formula	symmetry	system	functional	distance from the dislocation core center to the most stable site, q = +1 [angstrom]	percentage excess in Voronoi volume, in the pristine core, at its preferred site in charge state +1 [%]
aluminum nitride (AlN)	No. 186	Al-site vacancy at the screw-type threading dislocation with Burgers vector c, [0001] Burgers vector, [0001] line, energetically preferred core among those found, defect–defect distance along the line 10.0 Å	r2SCAN	0.5	11.7
gallium nitride (GaN)	No. 186	N vacancy at the pure-edge threading dislocation with b = a, Burgers vector 1/3⟨11-20⟩, line along [0001], glide plane (1-100), core structure: 5/7 ring, one defect per 10.4 Å of line	r2SCAN	0.7	-3.5